Simulation summary

r²SCAN+SOC gives Hf4MoPd (P4/mmm) (remark: doubtful: it includes the strain energy of another functional's geometry) a formation energy from the elements of -0.22 eV atom⁻¹.

GAM gives ZrCoGa2 (Cmcm) (remark: doubtful: it includes the strain energy of another functional's geometry) a formation energy from the elements of -0.57 eV atom⁻¹.

PET-MAD-S 1.6 (machine-learned potential) predicts that Ru2Rh3Pt4 (C2/m) has a formation energy from the elements of -0.03 eV atom⁻¹.

HSE06+D3(BJ) predicts that a 2D sheet of AsSeCl (P6_3mc) (thickness 1 layer) (remark: doubtful: it includes the strain energy of another functional's geometry) has a formation energy from the elements of -0.26 eV atom⁻¹.

MACE-MPA-0 (machine-learned potential) predicts that Y2S3 (Pnma) has a formation energy from the elements of -2.08 eV atom⁻¹. Experiment gives Y2S3 (P21/m) a formation enthalpy of -1180 kJ/mol, or -2.446 eV/atom (298 K).

r2SCAN meta-GGA predicts that PdPtNi3GeSi3 (Pm) has a formation energy from the elements of -0.35 eV atom⁻¹.

r2SCAN meta-GGA gives BaSr8MgLa2 (Imm2) a formation energy from the elements of 0.13 eV atom⁻¹.

MACE-MPA-0 (machine-learned potential) gives yavapaiite-type BaHfP2O8 a formation energy from the elements of -3.07 eV atom⁻¹.